Simulation summary

Within optB86b-vdW on r²SCAN geometries, vacancy-mediated migration of gallium in TaTiN2 (I41/amd, tetragonal) (ordered alloy, substitutional on the N site, paired with a N vacancy) (remark: not checked against measurements) is found to have a binding energy of the solute–vacancy pair (positive values mean binding) of 0.65 eV.
Pd migration by the vacancy mechanism in CoSi2 (Fm-3m) (starting from Pd on Si's site and a vacancy of Si, whose lowest pair has Pd moved to Co's site) was studied in r2SCAN (remark: not checked against measurements; a structure wasn't relaxed in its final electronic state; the host rearranges differently round the pair and the lone vacancy), where its binding energy of the solute–vacancy pair (positive values mean binding) equals 0.90 eV.
Within r2SCAN, vacancy-mediated migration of germanium in hafnium nitride (Fm-3m, cubic) (substituting for Hf, as a complex with a vacant Hf site) (remark: not checked against measurements) is found to have a binding energy of the solute–vacancy pair (positive values mean binding) of 0.10 eV.
Vacancy-mediated migration of manganese in molybdenum phosphide (P-6m2, hexagonal) (substituting for P, as a complex with a vacant P site) was studied in optB86b-vdW on r²SCAN geometries (remark: not checked against measurements), where its binding energy of the solute–vacancy pair (positive values mean binding) equals 0.02 eV.
Vacancy-mediated migration of gold in molybdenum mononitride (Pnma, orthorhombic) (Mo-site substitution plus Mo vacancy, b < c < a cell convention) was studied in RPBE on r²SCAN geometries (remark: not checked against measurements; the perfect host can distort, which makes this less sure; a structure wasn't relaxed in its final electronic state), where its binding energy of the solute–vacancy pair (positive values mean binding) equals 1.19 eV.
Re migration by the vacancy mechanism in RuSi (Pm-3m) (on Si's site, paired with a vacancy of Si) was studied in PBEsol on r²SCAN geometries (remark: not checked against measurements; may not be converged with the cell's size), where its binding energy of the solute–vacancy pair (positive values mean binding) equals 0.28 eV.
Vacancy-mediated migration of zirconium in niobium disilicide (P6222, hexagonal) (substituting for Nb, as a complex with a vacant Nb site) was studied in PBEsol on r²SCAN geometries (remark: not checked against measurements), where its binding energy of the solute–vacancy pair (positive values mean binding) equals 0.12 eV.
Vacancy-mediated migration of osmium in tantalum nitride (P-62m, hexagonal) (substituting for Ta, as a complex with a vacant Ta site) was studied in r2SCAN (remark: not checked against measurements; may not be converged with the cell's size), where its binding energy of the solute–vacancy pair (positive values mean binding) equals 0.30 eV.
Vacancy-mediated migration of gallium in tungsten carbide (P-6m2, hexagonal) (substituting for W, as a complex with a vacant W site) was studied in optB86b-vdW on r²SCAN geometries (remark: not checked against measurements), where its binding energy of the solute–vacancy pair (positive values mean binding) equals 0.66 eV.
Ca migration by the vacancy mechanism in HfC (Fm-3m) (on Hf's site, paired with a vacancy of Hf) was studied in r2SCAN (remark: not checked against measurements), where its binding energy of the solute–vacancy pair (positive values mean binding) equals 1.64 eV.
Within optB86b-vdW on r²SCAN geometries, vacancy-mediated migration of silver in AlSc (Pm-3m, cubic) (substituting for Sc, as a complex with a vacant Sc site) (remark: not checked against measurements) is found to have a binding energy of the solute–vacancy pair (positive values mean binding) of 0.08 eV.
Within r2SCAN, vacancy-mediated migration of iridium in titanium disilicide (Fddd, orthorhombic) (substituting for Ti, as a complex with a vacant Ti site, axes ordered a < b < c) (remark: not checked against measurements) is found to have a binding energy of the solute–vacancy pair (positive values mean binding) of 0.49 eV.
Vacancy-mediated migration of zinc in zirconium carbide (Fm-3m, cubic) (substituting for C, as a complex with a vacant C site) was studied in RPBE on r²SCAN geometries (remark: not checked against measurements), where its binding energy of the solute–vacancy pair (positive values mean binding) equals 0.10 eV.
Vacancy-mediated migration of chromium in AlIr (Pm-3m, cubic) (substituting for Al, as a complex with a vacant Al site) was studied in optB86b-vdW on r²SCAN geometries (remark: not checked against measurements), where its binding energy of the solute–vacancy pair (positive values mean binding) equals -0.09 eV.
Within RPBE on r²SCAN geometries, vacancy-mediated migration of iron in Al3Ni2 (P-3m1, trigonal) (substituting for Al, as a complex with a vacant Al site) (remark: not checked against measurements) is found to have a binding energy of the solute–vacancy pair (positive values mean binding) of 0.02 eV.
Within PBEsol on r²SCAN geometries, vacancy-mediated migration of scandium in niobium diboride (P6/mmm, hexagonal) (substituting for Nb, as a complex with a vacant Nb site) (remark: not checked against measurements) is found to have a binding energy of the solute–vacancy pair (positive values mean binding) of 0.02 eV.
Vacancy-mediated migration of rhodium in titanium monosilicide (Pnma, orthorhombic) (Si-site substitution plus Si vacancy, b < c < a cell convention) was studied in optB86b-vdW on r²SCAN geometries (remark: not checked against measurements), where its binding energy of the solute–vacancy pair (positive values mean binding) equals 0.29 eV.
Within PBEsol on r²SCAN geometries, vacancy-mediated migration of hafnium in ditungsten carbide (P-31m, trigonal) (substituting for W, as a complex with a vacant W site) (remark: not checked against measurements) is found to have a binding energy of the solute–vacancy pair (positive values mean binding) of 0.08 eV.
Within PBEsol on r²SCAN geometries, vacancy-mediated migration of germanium in ruthenium aluminide (Pm-3m, cubic) (from substitutional Ge on the Ru sublattice plus an Ru vacancy, the most stable pair having Ge on an Al site) (remark: not checked against measurements; the host rearranges differently round the pair and the lone vacancy) is found to have a binding energy of the solute–vacancy pair (positive values mean binding) of 0.60 eV.
Vacancy-mediated migration of scandium in Ti2CN (I41/amd, tetragonal) (ordered alloy, substitutional on the Ti site, paired with a Ti vacancy) was studied in r2SCAN (remark: not checked against measurements), where its binding energy of the solute–vacancy pair (positive values mean binding) equals 0.00 eV.
Vacancy-mediated migration of potassium in Nb4N3 (I4/mmm, tetragonal) (substituting for Nb, as a complex with a vacant Nb site) was studied in RPBE on r²SCAN geometries (remark: not checked against measurements; the host rearranges differently round the pair and the lone vacancy), where its binding energy of the solute–vacancy pair (positive values mean binding) equals 0.26 eV.
Within PBEsol on r²SCAN geometries, vacancy-mediated migration of yttrium in Al3Ru2 (I4/mmm, tetragonal) (substituting for Al, as a complex with a vacant Al site) (remark: not checked against measurements) is found to have a binding energy of the solute–vacancy pair (positive values mean binding) of 0.38 eV.
Li migration by the vacancy mechanism in Nb2N (P-31m) (on Nb's site, paired with a vacancy of Nb) was studied in PBEsol on r²SCAN geometries (remark: not checked against measurements), where its binding energy of the solute–vacancy pair (positive values mean binding) equals 0.32 eV.
Vacancy-mediated migration of titanium in niobium nitride (P-6m2, hexagonal) (substituting for Nb, as a complex with a vacant Nb site) was studied in r2SCAN (remark: not checked against measurements), where its binding energy of the solute–vacancy pair (positive values mean binding) equals 0.19 eV.
Hf migration by the vacancy mechanism in Pd2Si (P-62m) (on Pd's site, paired with a vacancy of Pd) was studied in PBEsol on r²SCAN geometries (remark: not checked against measurements; the whole cell distorts, so it may depend on the cell's size), where its binding energy of the solute–vacancy pair (positive values mean binding) equals 0.13 eV.
Within PBEsol on r²SCAN geometries, vacancy-mediated migration of vanadium in platinum dialuminide (Fm-3m, cubic) (substituting for Al, as a complex with a vacant Al site) (remark: not checked against measurements) is found to have a binding energy of the solute–vacancy pair (positive values mean binding) of 0.04 eV.
Vacancy-mediated migration of tin in TiRu (Pm-3m, cubic) (substituting for Ru, as a complex with a vacant Ru site) was studied in optB86b-vdW on r²SCAN geometries (remark: not checked against measurements; a structure wasn't relaxed in its final electronic state), where its binding energy of the solute–vacancy pair (positive values mean binding) equals 0.07 eV.
Within RPBE on r²SCAN geometries, vacancy-mediated migration of cobalt in iridium monosilicide (Pnma, orthorhombic) (at an Ir lattice site with a paired Ir vacancy, cell axes ordered b < a < c) (remark: not checked against measurements) is found to have a binding energy of the solute–vacancy pair (positive values mean binding) of 0.02 eV.
Within r2SCAN, vacancy-mediated migration of platinum in tantalum hemicarbide (P-3m1, trigonal) (substituting for Ta, as a complex with a vacant Ta site) (remark: not checked against measurements; the host rearranges differently round the pair and the lone vacancy) is found to have a binding energy of the solute–vacancy pair (positive values mean binding) of 1.00 eV.
Within optB86b-vdW on r²SCAN geometries, vacancy-mediated migration of osmium in pentatitanium trisilicide (P63/mcm, hexagonal) (substituting for Ti, as a complex with a vacant Ti site) (remark: not checked against measurements) is found to have a binding energy of the solute–vacancy pair (positive values mean binding) of 0.14 eV.
Within optB86b-vdW on r²SCAN geometries, Ru migration by the vacancy mechanism in Ni2Si (Pnma) (on Ni's site, paired with a vacancy of Ni, axes b < a < c) (remark: not checked against measurements) is found to have a binding energy of the solute–vacancy pair (positive values mean binding) of 0.11 eV.
Within RPBE on r²SCAN geometries, vacancy-mediated migration of yttrium in tantalum disilicide (P6222, hexagonal) (substituting for Ta, as a complex with a vacant Ta site) (remark: not checked against measurements) is found to have a binding energy of the solute–vacancy pair (positive values mean binding) of 0.22 eV.